- dissociative ionization of gaseous SiHFCl into SiHF + Cl⁺ + 2 e⁻ by electron impact: r2SCAN-D4//ωB97X-D3(BJ) (remark: not checked against measurements) thermodynamic threshold energy at 0 K 16.78 eV